DFT results

At the HSE06@PBE level, the (100) surface of SnSi3 (space group Pmn21) (10.1 Å film, hydrogen-capped) shows a calculated band gap of 1.6 eV.
At the RPBE level, the (11-20) surface of ScAgS2 (space group R3m, No. 160) (7.4 Å film) shows a calculated band gap of 1.7 eV.
According to r2SCAN meta-GGA, CdRh2O4 (space group Fd-3m, No. 227) has a calculated band gap of 1.3 eV.
According to r2SCAN+rVV10, V2MoO8 (space group Cm, No. 8) has a calculated band gap of 1.3 eV.
At the PBEsol+D3(BJ) level, the (11-20) surface of InAl2NP2 (space group P3m1) (7.5 Å film) shows a calculated band gap of 1.1 eV.
At the HSE06 hybrid DFT level, the (100) surface of PbSn4Se5 (space group I4/mmm, No. 139) (8.6 Å film) shows a calculated band gap of 1.3 eV.
At the PBE+D4 level, the (111) surface of face-centered cubic Au (4.7 Å film) shows a calculated band gap of 0.0 eV. As measured, bulk Au (Fm-3m) has a band gap of 0 eV (a metal, no gap).
At the BLYP level, the (11-20) surface of TiTaCN (space group R3m, No. 160) (6.1 Å film) shows a calculated band gap of 0.0 eV.